Calculated properties

* TaSbBr, atomically thin sheet: r2SCAN (remark: doubtful) work function Φ 3.29 eV
* zinc-blende GaP (space group F-43m), -1% biaxial strain in the (110) plane: PET-OMAD-S (machine-learned potential) E$_{strained}$ − E$_{unstrained}$ 2.039 meV atom⁻¹, ⟨σ$_∥$⟩ (tension positive) -1.656 GPa
* ZrSiO$_4$ (zirconium(IV) silicate) (space group Cmmm), at p = 3 GPa: r2SCAN effective mass of electrons 0.63 m0
* cubic ZrO2 (space group Fm-3m), at 7.5 GPa: PBEsol effective mass of electrons 0.73 m0
* Mo$_2$SSe$_2$Te (space group Cm): PBE+D3(BJ) hole eff. mass (directional harmonic avg.) 1.068 m0
* Mn2AlAs (space group P21): PBEsol D(E) averaged from about 0.2 eV below to about 0.2 eV above E$_F$ 0.609 states/eV per atom, spin polarization near the Fermi level -22.38 %, largest local spin magnetic moment μ$_{spin}$ 2.175 μ_B
* LaRu$_3$As$_2$ (space group P6/mmm), -0.8% equibiaxial strain in (0001): MACE-MPA-0 (machine-learned potential) volume per atom 17.6 A^3/atom
* AlB3P4 (space group P-6m2): PBE+D3(BJ) hole eff. mass (directional harmonic avg.) 0.576 m0